Computed values

## regular hafnium–oxygen bond near the interface of HfO2 on GaAs(110), 1.8 Å into the amorphous HfO2 from interface 1, the upper (110) face of GaAs against HfO2, total charge 0, reaction: Hf-O + H2 → Hf-H + H-O
HSE06 + transition-state theory with a kT/h prefactor results
remark: one path at one site in one model; the products have a lower arrangement; not checked against measurements
log10 of the ZPE-corrected reverse rate constant in s⁻¹ at 125 °C: 10.5
log10 of the ZPE-corrected reverse rate constant in s⁻¹ at 400 °C: 11.7

## undercoordinated Si atom with three C neighbours near the interface of 4H-SiC/SiO2 on the polar faces of the 4H-SiC, 0.8 Å into the 4H-SiC from interface 1, the Si face, (0001), of 4H-SiC against SiO2, total charge 0, reaction: Si-H + H′2 → Si-H′ + HH′
RPBE + transition-state theory with a kT/h prefactor results
remark: one path at one site in one model; an end point may not be fully relaxed; the products have a lower arrangement; the same calculation in HSE06 missed its lab check
log10 of the ZPE-corrected reverse rate constant in s⁻¹ at 125 °C: -18.3
log10 of the ZPE-corrected reverse rate constant in s⁻¹ at 400 °C: -5.3

## As_2O≡Ga• defect near the interface of Al2O3 on cation-ended In0.5Ga0.5As(001), 0.5 Å into the In0.5Ga0.5As from interface 2, the lower cation-terminated (001) face of In0.5Ga0.5As against Al2O3, total charge 0, reaction: among the atoms of Ga-H + H′2, a step that breaks In-H and H-H and forms Ga-H, In-O and H-H
r2SCAN+rVV10 + transition-state theory with a kT/h prefactor results
remark: one path at one site in one model; a more direct path may be much lower; not checked against measurements
log10 of the ZPE-corrected reverse rate constant in s⁻¹ at 125 °C: 4.5
log10 of the ZPE-corrected reverse rate constant in s⁻¹ at 400 °C: 8.2

## N3≡Ga• dangling bond near the SiO2/GaN polar-face interfaces, 0.7 Å into the GaN from interface 1, the Ga face, (0001), of GaN against SiO2, total charge 0, reaction: among the atoms of Ga-H + H′2, a step that breaks Ga-O, Ga-H and H-H and forms Ga-H and H-H
HSE06 + transition-state theory with a kT/h prefactor results
remark: one path at one site in one model; a more direct path may be much lower; the products have a lower arrangement; not checked against measurements
log10 of the ZPE-corrected reverse rate constant in s⁻¹ at 125 °C: 9.8
log10 of the ZPE-corrected reverse rate constant in s⁻¹ at 400 °C: 11.3

## N vacancy near the interface of Si3N4 on the polar faces of Al0.25Ga0.75N, 5.8 Å into the Al0.25Ga0.75N from interface 2, the N face, (000-1), of Al0.25Ga0.75N against Si3N4, total charge +2, reaction: H in the N vacancy → the vacancy + H on a nearby anion
r2SCAN + transition-state theory with a kT/h prefactor results
remark: one path at one site in one model; the products have a lower arrangement; not checked against measurements
log10 of the ZPE-corrected reverse rate constant in s⁻¹ at 125 °C: 6.8
log10 of the ZPE-corrected reverse rate constant in s⁻¹ at 400 °C: 9.5

## SiO2 on Si(110), Si dangling bond (backed by three Si, a centre of the Pb family) near the interface, 0.9 Å into the Si from interface 1, total charge 0, reaction: Si• + NH3 → Si-NH2 + H
LC-ωPBE + transition-state theory with a kT/h prefactor results
remark: one path at one site in one model; the bonds that change differ from those named; the released atom ends up bonded, not free; the products have a lower arrangement; not checked against measurements
log10 of the ZPE-corrected reverse rate constant in s⁻¹ at 125 °C: 7.7
log10 of the ZPE-corrected reverse rate constant in s⁻¹ at 400 °C: 10.0

## Si₂Ge≡Ge• centre near the SiO2/relaxed Si0.5Ge0.5(001) interface, 0.9 Å into the Si0.5Ge0.5 from interface 1, total charge 0, reaction: Ge-H → bare Ge + H in a nearby bond
r2SCAN + transition-state theory with a kT/h prefactor results
remark: one path at one site in one model; the products have a lower arrangement; the same calculation in HSE06 missed its lab check
log10 of the ZPE-corrected reverse rate constant in s⁻¹ at 125 °C: 9.6
log10 of the ZPE-corrected reverse rate constant in s⁻¹ at 400 °C: 11.2

## O vacancy near the interface in HfO2/SiO2/Si(110), 4.8 Å into the amorphous HfO2 from interface 2, the first interface of SiO2 with HfO2, total charge +1, reaction: H in the O vacancy → the vacancy + H on a nearby anion
HSE06 + transition-state theory with a kT/h prefactor results
remark: one path at one site in one model; the products have a lower arrangement; not checked against measurements
log10 of the ZPE-corrected reverse rate constant in s⁻¹ at 125 °C: 11.0
log10 of the ZPE-corrected reverse rate constant in s⁻¹ at 400 °C: 12.0

## O vacancy near the interface of SiO2 on the polar faces of Al0.25Ga0.75N, 5.9 Å into the amorphous SiO2 from interface 1, the metal face, (0001), of Al0.25Ga0.75N against SiO2, total charge 0, reaction: among the atoms of Si-Si + H2, a step that breaks H-H and forms Si-H and Si-H
HSE06 + transition-state theory with a kT/h prefactor results
remark: one path at one site in one model; a more direct path may be much lower; may include a change elsewhere in the stack; not checked against measurements
log10 of the ZPE-corrected reverse rate constant in s⁻¹ at 125 °C: -43.5
log10 of the ZPE-corrected reverse rate constant in s⁻¹ at 400 °C: -20.2

## an O dangling bond (backed by two Hf) near the interface of amorphous HfO2 on monolayer MoS2, 1.2 Å into the amorphous HfO2 from interface 1, total charge 0, reaction: O-H → bare O + H on a nearby anion
HISS + transition-state theory with a kT/h prefactor results
remark: one path at one site in one model; the products have a lower arrangement; not checked against measurements
log10 of the ZPE-corrected reverse rate constant in s⁻¹ at 125 °C: 10.7
log10 of the ZPE-corrected reverse rate constant in s⁻¹ at 400 °C: 11.8

## oxygen vacancy near the SiO2/Ge(001) interface, 0.5 Å into the amorphous SiO2 from interface 1, total charge 0, reaction: Si-Ge + H2 → Si-H + H-Ge
r2SCAN + transition-state theory with a kT/h prefactor results
remark: one path at one site in one model; an end point may not be fully relaxed; may include a change elsewhere in the stack; more than one step, with one saddle converged; not checked against measurements
log10 of the ZPE-corrected reverse rate constant in s⁻¹ at 125 °C: -7.2
log10 of the ZPE-corrected reverse rate constant in s⁻¹ at 400 °C: 1.3

## an O vacancy near the interface of SiO2 on Si0.75Ge0.25(001) strained to Si, 0.9 Å into the Si0.75Ge0.25 from interface 1, total charge 0, reaction: Si-Si + H2O → Si-OH + H-Si
r2SCAN+rVV10 + transition-state theory with a kT/h prefactor results
remark: one path at one site in one model; the bonds that change differ from those named; not checked against measurements
log10 of the ZPE-corrected reverse rate constant in s⁻¹ at 125 °C: -6.3
log10 of the ZPE-corrected reverse rate constant in s⁻¹ at 400 °C: 1.8

## In DB (neighbors: 2 P, 1 O) near the Al2O3/InP(001) interface (In-terminated InP), 0.4 Å into the InP from interface 2, the lower cation-terminated (001) face of InP against Al2O3, total charge +1, reaction: In-H + H in a bond of the channel → bare In + H2
HISS + transition-state theory with a kT/h prefactor results
remark: one path at one site in one model; the atom ends bonded to another, not bare; the bonds that change differ from those named; not checked against measurements
log10 of the ZPE-corrected reverse rate constant in s⁻¹ at 125 °C: -6.4
log10 of the ZPE-corrected reverse rate constant in s⁻¹ at 400 °C: 1.7

## a Si dangling bond (backed by one Ge, one O and one Si) near the interface of HfO2/SiO2 on Si0.5Ge0.5(001) strained to Si, 0.7 Å into the Si0.5Ge0.5 from interface 1, the upper (001) face of Si0.5Ge0.5 against SiO2, total charge +1, reaction: Si-H → bare Si + H in a nearby bond
HISS + transition-state theory with a kT/h prefactor results
remark: one path at one site in one model; the same calculation in HSE06 missed its lab check
log10 of the ZPE-corrected reverse rate constant in s⁻¹ at 125 °C: 1.7
log10 of the ZPE-corrected reverse rate constant in s⁻¹ at 400 °C: 6.5

## In DB (neighbors: 2 As, 1 O) near the HfO2/InAs(001) interface (In-terminated InAs), 0.3 Å into the InAs from interface 1, the upper cation-terminated (001) face of InAs against HfO2, total charge 0, reaction: In• + NH3 → In-NH2 + H
RPBE + transition-state theory with a kT/h prefactor results
remark: one path at one site in one model; the released atom ends up bonded, not free; not checked against measurements
log10 of the ZPE-corrected reverse rate constant in s⁻¹ at 125 °C: 3.3
log10 of the ZPE-corrected reverse rate constant in s⁻¹ at 400 °C: 7.4

## Ge dangling bond back-bonded to three O atoms near the GeO2/Ge(001) interface, 3.7 Å into the amorphous GeO2 from interface 2, total charge 0, reaction: Ge• + H2O → Ge-OH + H
HSE06 + transition-state theory with a kT/h prefactor results
remark: one path at one site in one model; the released atom ends up bonded, not free; not checked against measurements
log10 of the ZPE-corrected reverse rate constant in s⁻¹ at 125 °C: -6.4
log10 of the ZPE-corrected reverse rate constant in s⁻¹ at 400 °C: 1.7